Computed values

At the r²SCAN level, LaRhIn (P-62m) shows an electron-phonon coupling parameter λ$_{ep}$ of 0.78, a share of the total EPC constant due to the three lowest-frequency phonon branches of 29 %, a superconducting transition temperature of 3.3 K, a T$_{c}$^aniso of 3.3 K, a superconducting transition temperature from the McMillan formula of 3.5 K and a Tc (Allen-Dynes) of 3.6 K.

At the r²SCAN level, MnIn$_{2}$AlS$_{6}$ (C2/c) (for T = 300 K) shows a median phonon mean free path for heat conduction of 85 nm, a median group velocity v$_{g}$ of the heat carriers of 2.9 km s⁻¹ and a median relaxation time of heat-carrying phonons of 26 ps.

At the r²SCAN+rVV10 level, AgMg$_{2}$InSe$_{4}$ (Cm) shows an isochoric specific heat capacity (298 K) of 0.320 kJ/(kg K).

At the r²SCAN+rVV10 level, Ba$_{5}$P$_{2}$O$_{2}$ (Ima2) (for T = 300 K) shows an ω at 50% κ$_{ph}$ accumulation of 32 cm-1 and an ω at 90% κ$_{ph}$ accumulation of 296 cm-1.

At the HSE06 + spin-orbit coupling level, mobile electrons in Zn$_{2}$SnS$_{4}$ (I-42m) shows a maximum power factor per unit relaxation time (PF/τ) at 300 K of 2.4 ×10¹⁰ W/(m K² s), a maximum power factor per unit relaxation time (PF/τ) at 600 K of 9.7 ×10¹⁰ W/(m K² s) and a maximum power factor per unit relaxation time (PF/τ) at 900 K of 20 ×10¹⁰ W/(m K² s).

At the HSE06 + spin-orbit coupling level, mobile electrons in Sr$_{7}$Hf(BO$_{3}$)$_{6}$ (R-3) shows a maximum power factor per unit relaxation time (PF/τ) at 300 K of 3.1 ×10¹⁰ W/(m K² s), a maximum power factor per unit relaxation time (PF/τ) at 600 K of 7.4 ×10¹⁰ W/(m K² s) and a maximum power factor per unit relaxation time (PF/τ) at 900 K of 11 ×10¹⁰ W/(m K² s).

According to HSE06 + spin-orbit coupling, valence-band holes in vacancy-ordered double perovskite cesium hexaiodotellurate has a S (300 K, doping 1e+18 cm⁻³) of 658 μV K⁻¹, a S (300 K, doping 1e+19 cm⁻³) of 460 μV K⁻¹, a S (300 K, doping 1e+20 cm⁻³) of 265 μV K⁻¹ and a S (300 K, doping 1e+21 cm⁻³) of 81 μV K⁻¹.

At the r²SCAN level, MgHgS$_{2}$ (Pmc2$_{1}$) shows an ε$_{∞}$ of 5.49, an ionic dielectric constant ε$_{ion}$ of 5.86, a real part of the refractive index of 2.34, a n$_{max}$ − n$_{min}$ of 0.063, a normal-incidence reflectance below the band gap of 0.161 and an electronic polarizability volume of 13.9 Å³ per formula unit.

At the r²SCAN+U level, FeZrF6 (Immm) shows a cell volume per atom of 16.9 Å³/atom.

At the r²SCAN+rVV10 level, Cu2CdSnTe3S (Cm) shows an averaged Cu self-IFC of 63 N/m, an averaged Cd self-IFC of 79 N/m, an averaged Sn self-IFC of 154 N/m, an averaged Te self-IFC of 118 N/m and an averaged S self-IFC of 129 N/m.

At the r²SCAN + spin-orbit coupling level, electrons in BiGeF5 (P1) shows a S (900 K, doping 1e+18 cm⁻³) of -740 μV K⁻¹, a S (900 K, doping 1e+19 cm⁻³) of -542 μV K⁻¹, a S (900 K, doping 1e+20 cm⁻³) of -344 μV K⁻¹ and a S (900 K, doping 1e+21 cm⁻³) of -148 μV K⁻¹.

At the r²SCAN and r²SCAN+rVV10 level, CaAgSb (P6$_{3}$mc) shows a static k value of 19.9.

At the r²SCAN level, Na$_{3}$Ca$_{3}$AlP$_{4}$ (P6$_{3}$mc) shows a Frohlich constant for electrons of 1.10, an E$_{b}$ (electron polaron) of 40 meV, an electron polaron effective mass of 0.54 m_0, a Fröhlich polaron coupling constant for holes of 1.32, a hole-polaron binding energy E$_{b}$ of 48 meV and a hole-polaron mass m$_{pol}$ of 0.69 m_0.

At the r²SCAN+U and HSE06 level, BaMn$_{2}$O$_{3}$ (Immm) shows a static k value of 18.6.

At the r²SCAN level, wurtzite magnesium telluride (P6$_{3}$mc) shows a fixed-lattice el-ph contribution to dE_g/dT at 300 K of -0.89 meV/K, an electron-phonon zero-point renormalization of the band gap (fixed lattice) of -112 meV and a phonon-induced band gap shift at 300 K (fixed lattice, including zero-point motion) of -320 meV.

According to r²SCAN+rVV10, Ge$_{2}$S$_{3}$ (Pnma) (for T = 600 K) has a 50% thermal conductivity accumulation frequency at 100 nm grain size of 72 cm-1 and a 90% thermal conductivity accumulation frequency at 100 nm grain size of 151 cm-1.

At the r²SCAN level, LiYW2O8 (P2/c) (at 300 K) shows a phonon thermal conductivity (κ$_{ph}$) of 1.9 W/m-K, a phonon thermal conductivity of the isotopically pure crystal of 1.9 W/m-K, a lattice thermal conductivity at a grain size of 100 nm of 1.7 W/m-K, a lattice heat diffusivity of 0.74 mm²/s, a heat capacity at constant volume (C$_{v}$) of 2.52 MJ/(m³ K) and an anharmonic linewidth/frequency (heat-capacity-weighted, %) of 4.1.

At the HSE06 level, Gd7YO12 (I212121) shows an ε$_{∞}$ of 3.67, a real part of the refractive index of 1.92, a n$_{max}$ − n$_{min}$ of 0.000, a normal-incidence reflectance below the band gap of 0.099 and an electronic polarizability volume of 35.2 Å³ per formula unit.

According to r²SCAN, ZrNb$_{2}$C$_{2}$ (Immm) has a phonon energy ħω below which 50% of the resistivity ρ(77 K) arises of 20 meV.

At the r²SCAN level, MgZn2WN4 (I-42m) (at 300 K) shows an a-axis κ$_{ph}$ within one 100 nm crystallite of 13 W/m-K, an intragranular κ$_{lat}$ along the b axis (grain size 100 nm) of 13 W/m-K and a lattice thermal conductivity along the c axis within a single 100 nm grain of 14 W/m-K.

According to HSE06, GeSi$_{2}$S$_{6}$ (C2/c) has an ε$_{∞}$ of 4.97, a real part of the refractive index of 2.23, a n$_{max}$ − n$_{min}$ of 0.118, a normal-incidence reflectance below the band gap of 0.145 and an electronic polarizability volume of 28.0 Å³ per formula unit.

At the r²SCAN level, Ho$_{2}$SiO$_{4}$Se (Pbcm) shows an average vibrational frequency of the holmium atoms of 123 cm-1, an average vibrational frequency of the silicon atoms of 591 cm-1, an average vibrational frequency of the oxygen atoms of 493 cm-1 and an average vibrational frequency of the selenium atoms of 142 cm-1.

At the r²SCAN level, nalipoite (NaLi$_{2}$PO$_{4}$) shows an isochoric specific heat capacity (298 K) of 1.02 kJ/(kg K).

At the r²SCAN level, Tl$_{2}$HgSnSe$_{4}$ (I-42m) shows an ordinary refractive index of 2.964 and a refractive index for polarisation parallel to the c-axis of 3.197.

According to r²SCAN, SrCa$_{3}$Sn$_{4}$O$_{12}$ (Pm) (remark: signs depend on the cell's orientation) has an electro-optic tensor element r$_{23}$ of -0.05 pm/V, an electro-optic tensor element r$_{13}$ of 0.05 pm/V, an electro-optic tensor element r$_{21}$ of 0.05 pm/V and an electro-optic tensor element r$_{33}$ of 0.03 pm/V.

At the r²SCAN level, AgMg$_{2}$InS$_{4}$ (I-42m) (for T = 300 K) shows a median phonon mean free path for heat conduction of 30 nm, a median group velocity v$_{g}$ of the heat carriers of 2.3 km s⁻¹ and a median relaxation time of heat-carrying phonons of 16 ps.

At the r²SCAN+rVV10 level, ordered SrTe$_{0.2}$Se$_{0.8}$ (I4/m) (for T = 300 K) shows a 50% thermal conductivity accumulation frequency at 100 nm grain size of 72 cm-1 and a 90% thermal conductivity accumulation frequency at 100 nm grain size of 113 cm-1.

According to r²SCAN + spin-orbit coupling, TiP-type HfAs (remark: The undoped crystal's own electrons and holes change the coefficient by 10 μV/K or more up to 10²¹ per cm³ at 300 K, up to 10²¹ at 600 K and up to 10²¹ at 900 K, and the second set's often at heavier doping and lower temperature too. Those values, of which some even have their sign reversed, hang on the overlap, and on giving electrons and holes the same relaxation time. r2SCAN can close a real gap. HSE06 gives these bands no gap) has a Seebeck coefficient S$_{a}$ of the undoped material at 300 K of -14 μV K⁻¹, a Seebeck coefficient S$_{a}$ of the undoped material at 600 K of -18 μV K⁻¹, a Seebeck coefficient S$_{a}$ of the undoped material at 900 K of -17 μV K⁻¹, an undoped thermopower at 300 K with ∇T along c of -35 μV K⁻¹, an undoped thermopower at 600 K with ∇T along c of -54 μV K⁻¹ and an undoped thermopower at 900 K with ∇T along c of -63 μV K⁻¹.

At the HSE06 + spin-orbit coupling level, ordered CdSe$_{0.2}$S$_{0.8}$ (R3m) shows a conductivity-to-relaxation-time ratio (undoped, a direction, 900 K) of 0.00019 ×10¹⁸ per Ω m s and a c-axis electrical conductivity per relaxation time σ/τ of the undoped material at 900 K of 0.00015 ×10¹⁸ per Ω m s.

According to r²SCAN + spin-orbit coupling, holes in ZrCl4 (P2/c) has a S (900 K, doping 1e+18 cm⁻³) of 823 μV K⁻¹, a S (900 K, doping 1e+19 cm⁻³) of 625 μV K⁻¹, a S (900 K, doping 1e+20 cm⁻³) of 427 μV K⁻¹ and a S (900 K, doping 1e+21 cm⁻³) of 230 μV K⁻¹.

At the r²SCAN and r²SCAN+rVV10 level, Sn$_{2}$O(C$_{4}$O$_{4}$)·H$_{2}$O (C2/m) shows a highest infrared-active longitudinal optical mode frequency of 3188 cm-1.

At the r²SCAN level, ordered Sr$_{0.25}$Ca$_{0.75}$S (Cmmm) (for T = 600 K) shows an ω at 50% κ$_{ph}$ accumulation of 67 cm-1 and an ω at 90% κ$_{ph}$ accumulation of 175 cm-1.